First-principles data

compound	symmetry	case	functional	remark	result
MoO2Cl2···HCOOH reactant complex on the gas-phase addition pathway to MoO(HCOO)(OH)Cl2	-	singlet state	PW6B95-D3(BJ)//ωB97X-D3(BJ)	not checked against measurements	enthalpy at 298 K relative to the separated reactants -44.1 kJ/mol
Co	P63/mmc, No. 194	step running along the [-12-10] direction on the (10-10) facet, (40-41) vicinal slab, no reconstruction, step height 1 layer, terrace width 15.8 Å, short first interlayer spacing on the terrace, second-lowest-energy step-edge termination (PBEsol), minimum coordination number 6 at Co	DFT (PBEsol)	such dipoles came out smaller than the few measured ones	step dipole moment per period (positive if it lowers the work function) 0.231 D
the reaction CO2* → CO* + O* on Al/Ru-terminated RuAl(110)	-	-	rev-vdW-DF2	-	O-C distance in the transition state (breaking bond) 1.62 Å; magnitude of the transition state's imaginary frequency (rigid slab) 355 cm-1; net Bader charge on the adsorbate in the transition state -1.15 e; zero-point correction to the forward barrier -0.04 eV
α-cristobalite SiO2(101) surface with 4.9 single silanols/nm²	-	etch step (*O)3SiF + H2O(g) → (*O)2SiF(OH) + *OH (H2O breaking the Si-O back bond; biaxially strained by -4%), simulation cell of 1.50 nm²	transition-state theory on r²SCAN+rVV10	this method missed its lab check on barriers	log10 of the rate of crossing the barrier in s⁻¹ (from the gas at 1 Torr, per free site, 250 °C) -8.4; log10 of the rate of crossing the barrier in s⁻¹ (from the gas at 1 Torr, per free site, 600 °C) -4.2; log10 of the rate constant of crossing the barrier in s⁻¹ (from the adsorbed state, 25 °C) -16.8; log10 of the rate constant of crossing the barrier in s⁻¹ (from the adsorbed state, 250 °C) -4.5; log10 of the rate constant of crossing the barrier in s⁻¹ (from the adsorbed state, 600 °C) 2.0
hydroxyl-covered monoclinic HfO2(-111) with OH densities of 2.3 nm⁻² (terminal) and 2.3 nm⁻² (bridging)	-	surface Hf atom (bonded to 6 O, and to Cl of the adsorbate; 1.9 Å below the adsorbate-free surface's top heavy atom; one of 2 alike) beside the adsorbed product of the step O-MoCl4* + H2O → O-MoCl3(OH)* + HCl (earlier: MoCl5 binds at O-H and loses Cl as HCl), surface concentration Γ = 0.76 nm⁻²	HSE06 ΔSCF on r²SCAN+rVV10 geometries	its lab check passed, but had no case like this; its calibration, in a metal, may not carry over; the product may have lower forms; less sure for a transition metal in a compound	core-level Hf 4f7/2 binding energy (from the vacuum level of the adsorbate-free surface, calibrated to one measured line) 21.44 eV
VN	P-6m2, No. 187	Cr diffusion via vacancies, replacing vanadium, with a vanadium-site vacancy as its partner	optB86b-vdW on r²SCAN geometries	the same calculation in r2SCAN missed its lab check	activation energy of diffusion at a fixed vacancy concentration 2.74 eV
an extra V atom in amorphous W64B20N16	-	relaxed from the largest voids, mean over sites	r2SCAN meta-GGA	not checked against measurements; a learned potential made the glass	solution energy (against bulk V) -0.49 eV
W substituting for Si at the coincidence interface of C54 TiSi2(001) with two sheets of graphene	-	coverage one atom per 0.59 nm², 1:4 matching of surface cells, rotation 0.1°, graphene strain -2.8% and -3.4%, lattice setting a ≤ b ≤ c	r²SCAN+rVV10	not checked against measurements; an idealized interface, with no sites tried inside the graphene; may depend strongly on the coverage; the fracture surfaces are metastable	free-surface segregation energy from a substitutional site in bulk TiSi2 (negative if bound) (solute on the TiSi2 fracture surface) -1.98 eV
Pb dopant on the Ba sublattice at the (100)-plane 180° domain wall in tetragonal BaTiO3	-	coherently strained on SrTiO3, defect in the 0 charge state at (0, 0, 0) of the non-polar reference cell, areal defect density on the wall 1/65 Å⁻², flat-wall migration	r²SCAN on r²SCAN+rVV10 geometries	not checked against measurements; the defect partly reverses its neighbours	barrier for the wall to step through the defect (easier direction) 0.282 eV; barrier for the wall to step through the defect (harder direction) 0.405 eV; highest overall climb for the wall to pass the defect (easier direction) 0.405 eV; highest overall climb for the wall to pass the defect (harder direction) 0.405 eV
product complex of the gas-phase protolysis Rh(Me-amd)(CO)2 + HBr → RhBr(CO)2 + HMe-amd	-	singlet; HMe-amd: N,N'-dimethylacetamidine, Me-amd: N,N'-dimethylacetamidinate	PBE0-D3(BJ)//ωB97X-D3(BJ)	not checked against measurements	enthalpy at 298 K relative to the separated reactants -155.9 kJ/mol
hydroxylated monoclinic ZrO2(-111), with 4.5 bridging OH per nm²	-	ordered monolayer of the silanetriol C6H8O3Si (O-H* + R-Si(OH)3 → O-Si(OH)2R* + H2O, R = phenyl), 2.25 molecules per nm², 1 per cell	optB88-vdW on rev-vdW-DF2 geometries	not checked against measurements; the silanes aren't cross-linked; protons moved, so the layer isn't quite the equation's product; includes a rearrangement of the surface	reaction energy per molecule (from the uncoated surface and the gas, negative if favourable) -1.96 eV
fourth intermediate in the aqueous cleavage of the Ge-O bond of GeF3-OSi(OH)3 (a cluster model of a silicate of Ge) by HF with H3O⁺	-	3 further explicit waters, etchant at 1 mol/L, its parts already together, associative path; at this point: adduct	ωB97M-V/SMD//B3LYP-D4	-	Ge-O Wiberg bond order (bond to the leaving group) 0.36; intrinsic atomic orbital charge on the central Ge 1.86 e; intrinsic atomic orbital charge on the leaving O -0.83 e
ZrCl4 on clean TiC(100)	-	undissociated, 0.82 molecules/nm²	vdW-DF2	the same calculation in r2SCAN+rVV10 missed its lab check	adsorption energy (negative if bound) -2.03 eV
a Mo vacancy near the interface of amorphous HfO2 on monolayer MoS2	-	3.1 Å into the monolayer MoS2 from interface 2, at a site bonded to 6 S	HSE06+D3(BJ)	one site in one model; a metastable level; the carrier is trapped on other atoms nearby; not converged with the cell's size; this method missed its lab check; includes rebonding	vertical level above valence band of monolayer MoS2 (charge +1 to 0) 1.65 eV; relaxation energy after the vertical transition (charge +1 to 0) 0.39 eV; vertical level above valence band of monolayer MoS2 (charge 0 to +1) 0.11 eV; relaxation energy after the vertical transition (charge 0 to +1) 1.16 eV; mass-weighted displacement ΔQ between the charge states (+1/0) 13.6 amu^½ Å
M-phase (P21/c) Hf0.5Zr0.5O2 (010) film with 6 layers of metal ions and vacuum on both sides	-	alternating Hf/Zr layers, 1 × (3 O → 2 N) substitution per face per 27 Å² cell	HSE06 on r²SCAN+rVV10 geometries	not checked against measurements	magnitude of the difference between its faces' vacuum levels 0.10 eV; change in ionisation energy from the bare film (from the bulk band edge, mean of both faces) -2.14 eV
amorphous In-Ga-Zn oxide (In:Ga:Zn = 2:1:3)	-	O atom (bonded to 2 In and 2 Zn; to 1 In and 2 Zn without the defect; 2.81 Å from the defect) at interstitial H (charge -1; as H on metal; nearest metals Zn at 1.5 Å, Zn at 1.8 Å, Zn at 1.9 Å, Zn at 2.9 Å and Zn at 3.4 Å)	r2SCAN meta-GGA	not checked against measurements; a learned potential made the glass; usually not the lowest form at this charge; includes a lasting rearrangement of the glass; without the cell's charged background, about 0.2 eV higher per unit of positive charge; with the core hole its sign may differ	initial-state O 1s binding-energy shift (relative to its element's mean in the defect-free film) -0.20 eV; initial-state O 1s binding-energy shift (relative to the same atom without the defect) 0.54 eV